First-principles data

crystal  symmetry  system  method  result
Cs2VO3  Cmcm  -  PBE+U  lattice constant a 11.14 Å; lattice constant b 7.784 Å; lattice constant c 5.612 Å
NbWMo2Se8  P3m1  -2% biaxial strain in the (0001) plane  PBE+D3(BJ)  lattice constant a 3.247 Å; lattice constant c 25.56 Å; density 7.828 g/cm³; mean distance to the nearest neighbour 2.534 Å; shortest distance from W to its first shell of neighbours 2.530 Å; longest distance from W to its first shell of neighbours 2.530 Å
BaCaTi2O6  Fm-3m  -  DFT (PBEsol)  lattice constant a 7.820 Å; density 5.127 g/cm³; mean distance to the nearest neighbour 2.117 Å
EuPd2Ge2  P4/nmm  (110) biaxial strain, ε = +1.5%  DFT (PBE)  lattice constant a 4.356 Å; lattice constant c 10.44 Å; density 8.559 g/cm³; mean distance to the nearest neighbour 2.686 Å; shortest distance from Eu to its first shell of neighbours 3.261 Å; longest distance from Eu to its first shell of neighbours 3.424 Å
SrIrCd4  Pmma  +3% biaxial strain in the (001) plane  DFT (PBEsol)  lattice constant a 8.789 Å; lattice constant b 4.451 Å; lattice constant c 7.260 Å; density 8.531 g/cm³; mean distance to the nearest neighbour 2.793 Å; shortest distance from Cd to its first shell of neighbours 2.644 Å
Ni5AuZn6  Pmmm  (100) biaxial strain, ε = +3%  DFT (PBEsol)  lattice constant a 3.227 Å; lattice constant b 5.516 Å; lattice constant c 8.277 Å; density 9.949 g/cm³; mean distance to the nearest neighbour 2.501 Å; shortest distance from Zn to its first shell of neighbours 2.469 Å
LuCu6Al6  Immm  -1.6% biaxial strain in the (001) plane  DFT (PBE)  lattice constant a 4.996 Å; lattice constant b 8.438 Å; lattice constant c 8.794 Å; density 6.434 g/cm³; mean distance to the nearest neighbour 2.567 Å; shortest distance from Cu to its first shell of neighbours 2.497 Å
WBiI  P-6m2  -  rev-vdW-DF2  lattice constant a 3.394 Å; lattice constant c 15.32 Å; density 11.29 g/cm³; mean distance to the nearest neighbour 2.866 Å